DFT results

MS-PBEl gives a neutral vacancy on the arsenic sublattice (site 1 of 2) in Al$_{2}$GaN$_{2}$As [P1] (supercell of 24 atoms) a D(E) averaged from about 0.4 eV below to about 0.4 eV above E$_{F}$ of 0.119 states/eV per atom. WC gives Ni2AuGa [P4/mmm] a D(E) averaged from about 0.4 eV below to about 0.4 eV above E$_{F}$ of 0.708 states/eV per atom. MS-PBEl predicts that gold at the ruthenium position in Al$_{5}$RuTi [P4/mmm] (1 of 4 replaced) has a D(E) averaged from about 0.4 eV below to about 0.4 eV above E$_{F}$ of 0.412 states/eV per atom. HSEsol predicts that gallium at the aluminum position in AlCo$_{2}$Ge [Fm$\bar{3}$m] (1 of 8 replaced) has a D(E) averaged from about 0.4 eV below to about 0.4 eV above E$_{F}$ of 0.227 states/eV per atom, a spin polarisation of the electronic states near the Fermi level of 7.27 %, a net spin magnetisation per cell of 13.08 μ_B and a maximum site-projected spin moment of 1.012 μ_B. DFT-PBEsol predicts that a neutral vacancy on the nickel sublattice (site 2 of 5) in Ni$_{10}$ScLa [Pmmm] (supercell of 24 atoms) has a D(E) averaged from about 0.4 eV below to about 0.4 eV above E$_{F}$ of 1.209 states/eV per atom, a spin polarisation of the electronic states near the Fermi level of -24.04 %, a net spin magnetisation per cell of 4.893 μ_B and a maximum site-projected spin moment of 0.421 μ_B. DFT (LDA) gives ZnPd$_{4}$Y$_{2}$Si$_{3}$ [P$\bar{4}$m2] a D(E) averaged from about 0.4 eV below to about 0.4 eV above E$_{F}$ of 0.562 states/eV per atom. DFT-PBEsol predicts that a neutral sulfur interstitial in Ba$_{2}$S [P4/nmm] (supercell of 24 atoms) has a D(E) averaged from about 0.4 eV below to about 0.4 eV above E$_{F}$ of 0.815 states/eV per atom. DFT-PBEsol gives gold at the indium position in InCuAgMg [F$\bar{4}$3m] (1 of 8 replaced) a D(E) averaged from about 0.4 eV below to about 0.4 eV above E$_{F}$ of 0.227 states/eV per atom. hybrid DFT (HSE06) predicts that a neutral vacancy on the copper sublattice (site 4 of 5) in Sn$_{8}$Cu$_{5}$Au$_{3}$ [P3m1] (supercell of 48 atoms) has a D(E) averaged from about 0.4 eV below to about 0.4 eV above E$_{F}$ of 0.301 states/eV per atom. DFT-PBEsol predicts that a neutral vacancy on the silver sublattice (site 2 of 4) in SnAl$_{2}$Ag$_{9}$ [P4/mmm] (supercell of 24 atoms) has a D(E) averaged from about 0.4 eV below to about 0.4 eV above E$_{F}$ of 0.315 states/eV per atom. DFT (r2SCAN) gives a neutral vacancy on the rhodium sublattice (site 2 of 2) in PdRh$_{3}$ [I4/mmm] (supercell of 32 atoms) a D(E) averaged from about 0.4 eV below to about 0.4 eV above E$_{F}$ of 1.474 states/eV per atom. DFT-PBEsol predicts that nickel at the cobalt position in CoRu$_{5}$ [P$\bar{3}$m1] (doped with 25% nickel) has a D(E) averaged from about 0.4 eV below to about 0.4 eV above E$_{F}$ of 0.933 states/eV per atom, a spin polarisation of the electronic states near the Fermi level of -2.12 % and a maximum site-projected spin moment of 1.191 μ_B. r2SCAN+SOC gives a neutral vacancy on the tantalum sublattice in Ta$_{2}$Ti$_{8}$C$_{5}$ [P$\bar{1}$] (supercell of 30 atoms) a D(E) averaged from about 0.4 eV below to about 0.4 eV above E$_{F}$ of 0.591 states/eV per atom. r2SCAN+rVV10 gives selenium at the phosphorus position in NiLaP [P6$_{3}$/mmc] (1 of 12 replaced) a D(E) averaged from about 0.4 eV below to about 0.4 eV above E$_{F}$ of 0.524 states/eV per atom. hybrid DFT (HSE06) gives a neutral Ru vacancy in BaY3Ru [P63/mmc] (30-atom cell) a D(E) averaged from about 0.4 eV below to about 0.4 eV above E$_{F}$ of 0.846 states/eV per atom. GAM predicts that germanium at the silicon position (site 2 of 3) in Ni$_{2}$VSi$_{3}$ [R3m] (1 of 12 replaced) has a D(E) averaged from about 0.4 eV below to about 0.4 eV above E$_{F}$ of 0.551 states/eV per atom. hybrid DFT (HSE06) gives Ru substituting for Ir in TiIrPdCu [F-43m] (1 in 8) a D(E) averaged from about 0.4 eV below to about 0.4 eV above E$_{F}$ of 0.198 states/eV per atom. mBEEF predicts that PtMg$_{2}$Ca [Pnma] has a D(E) averaged from about 0.4 eV below to about 0.4 eV above E$_{F}$ of 0.463 states/eV per atom. DFT-PBEsol predicts that zinc at the tin position in SnRh$_{3}$ [Pm$\bar{3}$m] (doped with 25% zinc) has a D(E) averaged from about 0.4 eV below to about 0.4 eV above E$_{F}$ of 1.115 states/eV per atom. DFT (r2SCAN) predicts that a neutral vacancy on the titanium sublattice (next to 4 Cu, 2 Mo and 8 Ti) in Cu$_{2}$MoTi$_{5}$ [I4/mmm] (supercell of 32 atoms) has a D(E) averaged from about 0.4 eV below to about 0.4 eV above E$_{F}$ of 1.150 states/eV per atom. r2SCAN+rVV10 gives Nb$_{2}$Zr$_{4}$C$_{3}$N$_{3}$ [C2/m] a D(E) averaged from about 0.4 eV below to about 0.4 eV above E$_{F}$ of 0.248 states/eV per atom. WC predicts that NiFe$_{3}$ [Pm$\bar{3}$n] has a D(E) averaged from about 0.4 eV below to about 0.4 eV above E$_{F}$ of 0.932 states/eV per atom, a spin polarisation of the electronic states near the Fermi level of -53.56 % and a maximum site-projected spin moment of 2.621 μ_B. DFT-PBEsol gives Co substituting for Pd (next to 7 Ge and 1 Pd) in Pd3Ge4 [R-3m] (1 in 12) a D(E) averaged from about 0.4 eV below to about 0.4 eV above E$_{F}$ of 0.384 states/eV per atom. DFT (r2SCAN) predicts that a neutral vacancy on the copper sublattice in CuNiRu$_{2}$ [P4/mmm] (supercell of 36 atoms) has a D(E) averaged from about 0.4 eV below to about 0.4 eV above E$_{F}$ of 1.181 states/eV per atom.